First-principles data

Ni₃Fe₄Cu [No. 65] was studied in WC (remark: doubtful: it includes the strain energy of another functional's geometry), where its excess enthalpy over a mechanical mixture of Cmmm Ni₃Cu₅ and Cmmm Ni₃Fe₅ equals -12.44 meV per atom.